FeCrBr4 (Pc)
functional: r2SCAN+U+rVV10
E_form: -0.89 eV/atom

TiHf2ScN5 (Cm)
functional: DFT-HSE06
calculated direct gap E_g^dir: 2.22 eV

Ni4CdIn (F-43m)
functional: DFT-r2SCAN
net magnetic moment μ: 0.24 μB/atom

V3LiO2N2 (Pmma)
functional: the learned potential PET-OMATPES, at its own relaxed structure and not DFT's
volume from machine-learning force field relaxation without DFT refinement: 8.60 Å^3/atom
formation energy ΔE_f predicted by a machine-learned interatomic potential (MLIP) for its own relaxed structure: -1.821 eV/atom
distance to the convex hull for the structure optimised solely with a machine-learnt potential: 126 meV per atom

monoclinic Dy2O3, compare: structure
functional: DFT (LDA)
remark: 4f levels left out
calculated LDA band gap: 3.98 eV
measured: Dy2O3 (Ia-3): band gap = 4.8 eV

GdNi2RhB (P4/mmm)
functional: DFT-r2SCAN
volume per atom: 13.5 Å^3/atom

ZnBaPH (P4/nmm)
functional: DFT-r2SCAN
net magnetic moment μ: 0.00 μB/atom

AuMg3 (P63cm)
functional: DFT-r2SCAN
density: 5.64 g/cc
energy relative to competing phases: -37 meV per atom
cohesive energy: 2.57 eV/atom
electronic density of states at the Fermi level N(E_F): 0.28 per eV per atom

Th3Se2S4 (P3m1)
functional: DFT-HSE06
calculated VBM–CBM gap: 3.43 eV

KCaCl3 (Pm-3m)
functional: r2SCAN+rVV10
calculated direct gap E_g^dir: 5.75 eV

BaMgTe2 (I-42d)
functional: HSEsol
volume per atom: 36.0 Å^3/atom

AlTlMn2Zr2 (Cmcm)
functional: DFT-PBE
E_form: -0.10 eV/atom